Simulation summary

[r²SCAN] Hf3CrAl3Ge2 (P31m): density of states N(E) averaged over approximately EF ± 0.4 eV = 0.416 states/eV per atom
[GGA-PBEsol] ErMn2Si2 (I4/mmm), La at the Er position (La_{Er}), sublattice concentration 1/5: substitution energy = 0.28 eV
[GGA-PBEsol] tr6-calcium disilicide, Na at the Ca position (Na_{Ca}), sublattice concentration 1/8: substitution energy = 1.40 eV
[r²SCAN] Ba3NF3 (P2_1/m), (010) slab, 6.0 Å thick: ionization potential = 3.10 eV
[r²SCAN] MgLa3Al2 (P-3m1), Sr at the La position (Sr_{La}) (next to 4 Al and 4 Mg), sublattice concentration 1/18: a-axis length = 5.472 Å, c lattice constant = 13.42 Å, average distance from the dopant site to its 8 nearest neighbors = 3.427 Å, change in average atomic volume = 0.603 %
[EAM (force field)] CoPtCu (I4mm): C44 = 84.66 GPa, νH = 0.359, polycrystalline longitudinal sound velocity = 4.130 km/s, transverse sound velocity vt of the polycrystalline aggregate = 1.939 km/s, ΘD (elastic) = 281.9 K
[mBEEF] SrNi2In2, (001) film, about 10 Å thick (on the ordered crystal's own axes), with Tl for the outermost In (remark: doubtful): density of states N(E) averaged over approximately EF ± 0.2 eV = 0.678 states/eV per atom
[HSE] Sr2HfBiO6 (P21/c), (010) surface, 6.0 Å film (remark: doubtful: a missing or small moment may come from starting with too little spin, or none): density of states N(E) averaged over approximately EF ± 0.2 eV = 0.340 states/eV per atom
[HSE] CsKS (P4/nmm), (100) surface, 10.1 Å film: ionization potential = 3.41 eV
[rVV10] WMoS2Se2 (C2/m), two-dimensional structure, 3 monolayers: cleaving energy = 0.46 J/m²
[r²SCAN] LaPd4Ge2 (P4_2/mnm), (001) slab, 5.9 Å thick: specific surface energy = 1.37 J/m²
[optB86b-vdW] Sc4RuCu2Ga (R-3m): density of states N(E) averaged over approximately EF ± 0.4 eV = 0.620 states/eV per atom
[MACE-MPA-0 (machine-learned potential)] Sc2CrC2 (C2/m): average volume per atom = 13.5 A^3/atom
[HSE] SnZrBr6 (R-3), (11-20) surface, 10.2 Å film: CBM depth below vacuum = 4.33 eV
[MS1] IrPdPtAgO6 (R3): average volume per atom = 11.8 A^3/atom
[N12] Ir2CoNi (I4/mmm), Zn at the Co position (Zn_{Co}), with 11.1% zinc: density of states N(E) averaged over approximately EF ± 0.4 eV = 1.510 states/eV per atom, spin polarization near EF = -0.27 %, maximum site-projected spin moment = 0.030 μB